Simulation summary

HSE06 + SOC run on SrGa4O7 [C2/c, No. 15], positive charge carriers (holes) finished: thermopower at room temperature for a doping level of 1e+18 cm⁻³ = 691 uV/K, thermopower at room temperature for a doping level of 1e+19 cm⁻³ = 492 uV/K, thermopower at room temperature for a doping level of 1e+20 cm⁻³ = 293 uV/K, thermopower at room temperature for a doping level of 1e+21 cm⁻³ = 83 uV/K
r2SCAN run on La2AgP2O [C2/m, No. 12], 600 K finished: a-axis κ_ph within one 100 nm crystallite = 0.77 W/(m·K), lattice thermal conductivity along the b axis within a single 100 nm grain = 1.9 W/(m·K), c-axis lattice thermal conductivity of a single 100 nm grain = 0.96 W/(m·K)